First-principles data

1. gas-phase ion-pair formation e⁻ + BCl(OtBu) → B(OtBu)⁺ (as loosely held pieces) + Cl⁻ + e⁻: r²SCAN-D4//ωB97X-D3(BJ) (remark: not checked against measurements) 0 K thermochemical threshold energy 7.73 eV
2. the reaction H2* + F* → HF* + H* on N-terminated ε-TaN(10-11): rev-vdW-DF2 (remark: a reactant or product has no intact minimum) r‡(H–H), breaking bond 1.02 Å, d(H–F) at the transition state for the incipient bond 1.19 Å, magnitude of the imaginary vibrational wavenumber at the saddle point, slab kept rigid 790 cm^-1, q_Bader(ads) at the TS -0.66 e
3. Al (Fm-3m, cubic), cleavage through a sheet of Co on Al sites in the (111) plane, Co coverage 3.63 atoms nm⁻² or 1 per 4 primitive 1×1 cells, no net cell charge, cleavage through a 2.30 Å interlayer gap: r²SCAN maximum local magnetic moment at a rigid opening of 2.2 Å 1.50 μ_B, largest local moment μ_max in the unrelaxed, widely separated halves 1.51 μ_B
4. Si(111) terminated with one Cl per outermost Si atom, etch step (*Si)SiCl3 → *SiCl + SiCl2(g) (SiCl2 leaving; once the site has reacted with 2 HCl), simulation cell with a 1.15 nm² cross-section parallel to the surface: r²SCAN+rVV10 (remark: this method missed its lab check on desorption; includes the strain of a crowded layer) ΔE to the separated products 0.42 eV, desorption energy (E_des) of the gas-phase product 0.31 eV
5. zinc-blende SiC (3C, F-43m) with 3.12% Sb substitution on the Si sublattice (1.5×10²¹ dopants/cm³), without spin-orbit coupling, periodic arrangement of neutral dopant atoms, undoped bulk r2SCAN cell dimensions: HSE06 on r²SCAN geometries (remark: not checked against measurements) electron Fermi energy (E_F − E_c) with the donors replaced by host atoms and their electrons compensated by jellium 0.668 eV
6. an isolated pair of neutral Ar and Os atoms, lowest electronic state found, relative to the separate atoms: scalar-relativistic MP2 (remark: not checked against measurements; lacks spin-orbit coupling, which matters here) interatomic potential at 1.6 Å 10.68 eV, interatomic potential at 1.8 Å 4.876 eV, interatomic potential at 2 Å 2.606 eV, interatomic potential at 2.2 Å 1.337 eV, interatomic potential at 2.4 Å 0.750 eV, interatomic potential at 2.6 Å 0.443 eV
7. amorphous HfO2 with 6.7 OH/nm², reaction O-H* + Hf(NMe2)4 → O-Hf(NMe2)3* + HNMe2 (Hf(NMe2)4 = tetrakis(dimethylamido)hafnium) at a full inhibitor layer of hexanethiol (bound by HexSH + OH* → C6H13S* + H2O; 4.2 per nm²), less one molecule per cell,, cell footprint 1.19 nm²: HSE06-D3(BJ)//r²SCAN+rVV10 (remark: not checked against measurements; one patch of a glass that a learned potential made) reaction energy from the separated reactants to the adsorbed products 0.27 eV
8. alpha-cristobalite SiO2 (101) surface, single silanol coverage 4.9 /nm², reaction O-H* + Mo(NMe2)4 → O-Mo(NMe2)3* + HNMe2 (first ligand exchange), cell cross-section 1.63 nm² parallel to the surface: r²SCAN+rVV10 (remark: not checked against measurements; a structure isn't fully relaxed) reaction energy from separated reactants to separated products -0.59 eV
9. zinc-blende GaAs (F-43m), Li migration by the interstitial mechanism, path: the lowest for long-range travel, charge +1: r²SCAN (remark: a rival form or path lies close; this method missed its lab check) lowest principal component of the activation elastic dipole tensor, transition state minus the orientation average of the ground state (positive if the crystal expands) -0.5 eV, intermediate principal value of the saddle-point elastic dipole tensor relative to the orientation-averaged ground state (positive = expansive) 1.9 eV, largest principal value of the saddle-point elastic dipole tensor relative to the orientationally averaged ground-state dipole tensor (positive for lattice expansion) 1.9 eV
10. monoclinic ZrO2 (P21/c, monoclinic), vacancy on the oxygen sublattice, defect charge 0, O site with CN = 4, host d(O–Zr) = 2.15–2.27 Å: r²SCAN (remark: the vacancy's electrons may be shared out unevenly) average net Bader charge of 2 oxygen atoms at a distance of 3.7 Å from the defect centre -1.36 e
11. gaseous HO2⁻, singlet, anion of: hydroperoxyl radical: ωB97X-D3(BJ) Hirshfeld charge summed over the atoms of the OH moiety -0.30 e, Hirshfeld net atomic charge of the O with no bonded H neighbors -0.70 e
12. reaction Mo((CH3)3CN)2Cl2* → Mo(CH3C(CH2)(CH3)N)((CH3)3CN)Cl2* + H* on Mo(110) precovered with 6.8 N per nm², 1.75 nm² of surface per periodic cell: r²SCAN+rVV10//rev-vdW-DF2 (remark: this method puts whole depositions too far uphill; the surface itself rearranges; the layer rearranges into a higher form than its reference, and a lower one may exist; it may split as it lands) energy change of the surface reaction, each species adsorbed on its own -0.28 eV
13. gaseous NbOCl, name: chlorooxoniobium: ωB97X-D3(BJ) Hirshfeld charge on Nb 0.68 e, Hirshfeld charge on O -0.40 e, Hirshfeld charge on Cl -0.28 e, Hirshfeld spin population on the Nb atom 1.97, Hirshfeld spin population on the O atom -0.02, Hirshfeld spin population on the Cl atom 0.06
14. In–As bond-breaking step in the wet etching of InAs (modeled by the In(OH)2(H2O)-AsH2 cluster) by CH3COOH(aq), extra explicit H2O: 3, etchant: 1 mol/L, path: alternative to lowest found, mechanism: metal binds incoming group first: r²SCAN-D4/SMD//B3LYP-D4 (remark: this method missed its lab check; the vibrations don't confirm a saddle; the metal has fewer neighbors than in many solids, so may react far more easily than its film; the metal may hold too few waters; ωB97M-V's barriers on metals are below measured ones) largest free energy barrier at 25 °C measured from the reactants or any preceding minimum 94.7 kJ/mol
15. a-InGaZnO4 at a low density of 5.24 g/cm³, O atom (neighbours Ga at 1.89 Å (which has 4 O), Ga at 2.00 Å (3 O), In at 2.16 Å (5 O); 2.86 Å from the defect) at an O vacancy (charge 0; the missing O was bonded to 1 Ga and 2 Zn; nearest metals Ga at 1.4 Å, Zn at 1.6 Å, Zn at 2.4 Å, Zn at 3.2 Å and In at 3.5 Å): r²SCAN ΔSCF (remark: not checked against measurements; a learned potential made the glass) O 1s binding energy relative to the average for oxygen in the defect-free film 0.03 eV
16. Al2O3 in non-crystalline form, reaction Al-O + CH3OH → Al-OCH3 + H-O of one molecule with one Al-O bond, avg. over 2 typical bond sites: r²SCAN on r²SCAN+rVV10 geometries (remark: barely checked against measurements; a learned potential made the glass; probably about 0.2 eV too low, to judge by coupled cluster on molecules; the search is unsure in glasses with a metal; many such bonds gave no path; the molecule may have easier ways to react; at some sites the attacked bond doesn't fully break; a higher saddle may lie on the way; at some sites it includes a lasting rearrangement of the glass) relative TS energy ΔE_TS (w.r.t. the gas-phase reactant and guest-free glass) 5.17 eV
17. Si-for-Ru substitution at the CSL interface of RuAl(110) and WC-type TaN(0001) (Ta-terminated), solute replacing the most open Ru atom, one per 1.51 nm², 6:10 surface-cell coincidence, 24.7° rotation, strain on TaN 1.6% and -0.5%: r²SCAN (remark: not checked against measurements; an idealized interface, with no sites tried inside the TaN; a lower, rearranged form isn't counted) bulk-to-segregation-site energy difference for the solute, substitutional in bulk RuAl as reference (negative = exothermic segregation) -0.16 eV
18. amorphous In-Ga-O with In:Ga = 1:2, O atom (bonded to 1 In and 2 Ga at 1.89 to 2.11 Å), quenched structure 1, no defects: HSE06 on r²SCAN geometries (remark: such values missed their lab check; a learned potential made the glass) electric quadrupole coupling constant C_Q of the O-17 nucleus 4.73 MHz
19. SiCl3N(CH3)2* → N(CH3)2* + SiCl3* on the Si-terminated C49-TiSi2(021) surface (a < c < b): r²SCAN+rVV10//rev-vdW-DF2 (remark: the same calculation in rev-vdW-DF2 missed its lab check; only an estimate, as no saddle converged) reaction barrier measured from the adsorbed reactant 1.79 eV, E_a,app (from the gas-phase reactant) 1.10 eV
20. Y(EtCp)3 adsorbed on bare Cu(111), coverage 0.67 per nm², intact: r²SCAN+rVV10 surface deformation energy 0.05 eV, molecular deformation energy on adsorption 0.32 eV, adsorbate-surface interaction energy relative to the deformed fragments -1.96 eV, dispersion component of the adsorption energy from the nonlocal correlation functional -1.10 eV
21. Ru(cymene)(chd) adsorbed on Ru(0001), chd: 1,3-cyclohexadiene, cymene: p-cymene: detailed balance with unit sticking on optB88-vdW//rev-vdW-DF2 (remark: the same calculation in rev-vdW-DF2 missed its lab check on binding energies) log10(k_des/s⁻¹) at 200 °C -0.7, log10(k_des/s⁻¹) at 300 °C 2.7, log10(k_des/s⁻¹) at 400 °C 5.0
22. 4H-SiC, fluorine substitutional on carbon, 4H polytype, hexagonal (h) C site, neutral, 1 unpaired electron, F relaxed off the site: r²SCAN + T-matrix (remark: not checked against measurements; leaves out scattering by the defect's spin or reorientation; rough, as a distortion around the defect is nearly unstable) ν_res for phonon scattering 3.8 THz
23. gas-phase reaction Mo(N(CH3)2)4 → Mo(N(CH3)2)3(CH3N) + CH3: ωB97M-V//PBE0-D3(BJ) (remark: not checked against measurements) heat of reaction, ΔH, at 298 K 195.4 kJ/mol
24. amorphous Si3N4 with surface densities of 4.3 NH2 and 4.3 NH per nm², (ethylcyclopentadienyl)(pyrrolyl)ruthenium adsorbed, cell footprint 1.16 nm²: r²SCAN+rVV10 (remark: one patch of a glass that a learned potential made; the slab has a lower form) shortest N–H distance between the molecule and the surface (N in the molecule, H in the surface) 2.08 Å, total Bader charge of the adsorbed molecule 0.01 e
25. Ir(cyclo[CCH2CH2CHCHCH2CH2CH])Cp adsorbed on Ir(211): rev-vdW-DF2 shortest Ir-Ir bond length at the adsorbate/surface interface 2.66 Å, closest C(ads)–Ir(surf) contact 2.07 Å, max. C-C bond length (adsorbate) 1.55 Å, longest Ir–C bond in the adsorbed species 2.22 Å
26. CCCCC* → CCC* + C2* over the Si-terminated (011) facet of IrSi (b < a < c): rev-vdW-DF2 (remark: this method missed its lab check) reaction barrier measured from the adsorbed reactant 1.33 eV
27. surface-hydroxylated anatase TiO2(001) (4.7 OH_t/nm²), surface O atom (bonded to H and Ti, and to Hf of the adsorbate; donating an H bond to O; 0.1 Å below the adsorbate-free surface's top heavy atom) beside the adsorbed product of the step O-H* + HfCl4 → O-HfCl3* + HCl, surface coverage 0.78 nm⁻²: r²SCAN+rVV10 (remark: the real surface's full reconstruction is left out; the product may have lower forms) O–H bond length 0.99 Å, O–Ti bond length 1.91 Å, length of the O-Hf bond to the adsorbed species 2.18 Å, hydrogen-bond distance from the donated H to the O acceptor 1.79 Å
28. the gas-phase addition MoO2I2 + BH3 → MoH(O)(BH2O)I2: ωB97X-D3(BJ) r_B–H (broken bond, product geometry) 4.34 Å, BO_Mayer(B–H) of the broken bond in the product 0.00, r_Mo–H (new bond, product geometry) 1.66 Å, MBO of the newly formed Mo–H bond in the product 0.88, r_B–O (new bond, product geometry) 1.35 Å, MBO of the newly formed B–O bond in the product 1.11
29. Ga-doped 3C-SiC (F-43m, 4.5×10²⁰ cm⁻³, 0.926% of C sites substituted), without spin-orbit coupling, periodic arrangement of neutral dopant atoms, undoped bulk r2SCAN cell dimensions: r²SCAN (remark: not checked against measurements) magnetic moment per dopant atom 1 μ_B, spin magnetic moment at the Ga site 0.22 μ_B, local magnetic moment on the neighbors of Ga 0.16 μ_B
30. MgF2(s) (P42/mnm), etch reaction MgF2(s) + 2 HCOOH(g) → Mg(HCOO)2(g) + 2 HF(g): RPBE//r²SCAN+rVV10 (remark: only r2SCAN+rVV10 has a lab check's verdict) overall reaction energy per atom removed 2.42 eV
31. wz-GaN with a cation-site Sc concentration of 50%, (0001) film, +3% biaxial strain, one Ga24Sc24N48 SQS, lowest-barrier unconstrained switching path found, 48 f.u.: HSE06 on r²SCAN+rVV10 geometries (remark: not checked against measurements) activation barrier for ferroelectric switching 32.8 meV per formula unit
32. gaseous MnF2, name: manganese difluoride: binary-encounter-Bethe (BEB) theory on Hartree-Fock orbitals with an ωB97M-V threshold (remark: not checked against measurements; Hartree-Fock's electronic state may differ from DFT's) total ionisation cross section σ_ion for 12 eV electrons 0.00742 Å², total ionisation cross section σ_ion for 15 eV electrons 0.0755 Å², total ionisation cross section σ_ion for 20 eV electrons 0.783 Å², total ionisation cross section σ_ion for 30 eV electrons 2.28 Å², total ionisation cross section σ_ion for 50 eV electrons 3.86 Å², total ionisation cross section σ_ion for 70 eV electrons 4.56 Å²